HSE06 hybrid DFT run on Pb4ZnCdSn2Te8 in I4/mmm, No. 139 (remark: doubtful: it includes the strain energy of another functional's geometry) finished: excess enthalpy over a mechanical mixture of P4/mmm Pb2CdSnTe4 and P4/mmm Pb2ZnSnTe4 = -4.402 meV per atom